First-principles data

Calculations on intermetallic MoRu3 (space group P63/mmc, hexagonal) with r²SCAN yield a shear modulus of 175 GPa and a Young's modulus of 445 GPa.
With r²SCAN, we obtain for the (010) surface of MnFe4Ga (space group P-1) a work function of 4.1 eV.